Calculated properties

When the reaction O-H* + HfCl4 → O-HfCl3* + HCl at a full inhibitor layer of butyl(dimethylamino)dimethylsilane (bound by SiMe2(nBu)(NMe2) + H* → SiC6H15* + C2H7N; 2.5 per nm²), less one molecule per cell, on a-HfO<sub>2</sub> slab with 6.7 surface OH per nm² (1.19 nm² slab cell, gas phase at 10 Pa) is calculated with transition-state theory on rev-vdW-DF2//r²SCAN+rVV10 (remark: not checked against measurements; one patch of a glass that a learned potential made; with estimated vibrations), the Arrhenius activation energy of the reaction from the adsorbed state (250 °C) is 0.99 eV, the log10 of the rate constant of the reaction from the adsorbed state in s⁻¹ (250 °C) is 3.6, the log10 of the reverse rate constant in s⁻¹ (250 °C) is 10.8 and the log10 of the reaction probability per collision (250 °C) is -0.9. We ran transition-state theory on optB88-vdW//r²SCAN+rVV10 on the reaction Mo(PhEt)2 → C16H19Mo* + H* (by C-H scission; Mo(PhEt)2 = bis(ethylbenzene)molybdenum) at a full inhibitor layer of butanethiol (bound by BuSH → C4H9S* + ½ H2; 6.1 per nm²) on bare (110) face of tungsten (1.48 nm² slab cell, gas phase at 10 Pa) (remark: not checked against measurements; a structure isn't fully relaxed; from a constrained structure, not a true saddle; the inhibitors move aside, over an unknown barrier; with estimated vibrations) and found that its Arrhenius activation energy of the reaction from the adsorbed state (250 °C) is 6.34 eV, its log10 of the rate constant of the reaction from the adsorbed state in s⁻¹ (250 °C) is -49.5 and its log10 of the reaction probability per collision (250 °C) is -61.6. We ran transition-state theory on optB88-vdW//r²SCAN+rVV10 on the reaction [C6H6N]* + InMe3 → Me* + [C6H6N]InMe2* (InMe3 = trimethylindium) at a full inhibitor layer of aniline (bound by aniline → C6H6N* + ½ H2; 4.5 per nm²), less one molecule per cell, on bare (100) face of TiN (1.78 nm² slab cell, gas phase at 10 Pa) (remark: not checked against measurements; with estimated vibrations) and found that its Arrhenius activation energy of the reaction from the adsorbed state (250 °C) is 1.24 eV, its log10 of the rate constant of the reaction from the adsorbed state in s⁻¹ (250 °C) is 1.2, its log10 of the reverse rate constant in s⁻¹ (250 °C) is 6.4 and its log10 of the forward rate per site in s⁻¹, ignoring the reverse reaction (250 °C) is -2.9. We ran transition-state theory on rev-vdW-DF2//r²SCAN+rVV10 on the reaction O-H* + Ru(EtCp)(NC4H4) → O-Ru(EtCp)* + pyrrole (Ru(EtCp)(NC4H4) = (ethylcyclopentadienyl)(pyrrolyl)ruthenium) at a full inhibitor layer of (dimethylamino)trimethylsilane (bound by SiMe3(NMe2) + H* → SiC3H9* + C2H7N; 2.8 per nm²) on amorphous SiO2 with 4.1 OH per nm² (1.45 nm² cell, gas at 10 Pa) (remark: not checked against measurements; one patch of a glass that a learned potential made; the slab has a lower form; with estimated vibrations) and found that its Arrhenius activation energy of the reaction from the adsorbed state (250 °C) is 0.71 eV, its log10 of the rate constant of the reaction from the adsorbed state in s⁻¹ (250 °C) is 5.2 and its log10 of the reaction probability per collision (250 °C) is -12.4.